Task: estimate the DFT-r2SCAN result for Σ5 (210)[001] symmetric tilt grain boundary of Cu3Au-type Al3Sc with substitutional W on Sc sites (0.89 solute atoms/nm²) (remark: not checked against measurements).
Answer: segregation energy at the most favorable site relative to the corresponding bulk Al3Sc site, negative if segregating -0.43 eV